Calculated properties

Within r2SCAN+rVV10, AsCl12InRb4 (space group P4/mmm, #123) is found to have an effective mass of electrons of 1.10 m_0. Within r2SCAN meta-GGA, AgY2Zn3 (space group Fmmm, #69) is found to have a bare intraband plasma frequency ħω_p of 4.64 eV, a lowest bare plasma energy over all polarisations of 4.19 eV, a lowest plasmon frequency of 12.70 eV, a plasmonic quality factor −ε_1/ε_2 at 633 nm of 0.94, a total solar absorptance of an opaque surface of 34 % and a luminous transmittance of a 10 nm thick film of 46 %. Within r2SCAN meta-GGA, BaIn11 (space group I4_1/amd, #141) is found to have a number of electrons in occupied 5p states per Ba atom of 6.0, a barycentre of the filled part of the Ba 5p band referenced to the Fermi energy of -14.60 eV, a number of electrons in occupied 5s states per In atom of 1.3, a barycentre of the filled part of the In 5s band referenced to the Fermi energy of -4.91 eV, a number of electrons in occupied 5p states per In atom of 1.9 and a barycentre of the filled part of the In 5p band referenced to the Fermi energy of -3.34 eV. Within r2SCAN+rVV10, I3LiPu (space group P2_1/m, #11) is found to have an effective density of states at the valence band edge at room temperature of 8.3e+19 cm⁻³, a splitting between the top valence band and the next same-spin band of 0.03 eV and a splitting between the highest spin-up and highest spin-down valence states of 2.81 eV. Within r2SCAN meta-GGA, Sc12C5N (space group C2/m) is found to have a nitrogen electric field gradient (V_zz) of 0.49 ×10²¹ V/m², an asymmetry parameter η of the N EFG tensor of 0.00, a modulus of the nitrogen nuclear quadrupole coupling e²Qq/h of 0.240 MHz and a highest N NQR frequency of 0.180 MHz. Cl5LaNaTl (space group C2/c, #15) was studied in r2SCAN+rVV10, where its calculated direct band gap with SOC equals 4.43 eV. La2Cu2AsO2S (space group P4mm) was studied in r2SCAN meta-GGA, where its mean Bader effective charge Q_B of La equals 2.02 e, its mean Bader effective charge Q_B of Cu equals 0.32 e, its mean Bader effective charge Q_B of As equals -0.88 e, its mean Bader effective charge Q_B of O equals -1.34 e and its mean Bader effective charge Q_B of S equals -1.13 e. InNb3S6 (space group P6_3/mcm, #193) was studied in r2SCAN meta-GGA, where its density of states at the Fermi energy equals 0.36 per eV per atom. Within r2SCAN meta-GGA, AlF6LiSr (space group P2_1/c, #14) is found to have a volume per atom of 11.9 Å^3/atom. Within r2SCAN meta-GGA, GaIrMg (space group I4mm, #107) is found to have a mean interband ε″ (800–2500 nm) of 14. Within r2SCAN meta-GGA, DyPbPd (space group P-62m, #189) is found to have an ε_2^inter(0.5 eV) of 19, an ε_2^inter(0.75 eV) of 24, an ε_2^inter(1 eV) of 45, an ε_2^inter(1.25 eV) of 30, an ε_2^inter(1.5 eV) of 24 and an ε_2^inter(2 eV) of 21. Within r2SCAN meta-GGA, ScMg2Sn3 (space group Cmmm) is found to have a ΔH_f of -0.29 eV per atom.